DFT results

## SrLaPt2 (P4/mmm)
DFT (r2SCAN) results
states at Fermi level with spin-orbit coupling: 0.38 per eV per atom

## tetragonal ordered W0.5Mo0.5Cr7 (P4/mmm)
DFT (r2SCAN) results
states at Fermi level with spin-orbit coupling: 0.14 per eV per atom

## tetragonal HfCu4Zn5 (P4/mmm)
DFT (r2SCAN) results
states at Fermi level with spin-orbit coupling: 0.35 per eV per atom
cohesive energy with spin-orbit coupling: 3.02 eV/atom

## triclinic CdBiSb (P-1)
r2SCAN+rVV10 results
states at Fermi level with spin-orbit coupling: 0.34 per eV per atom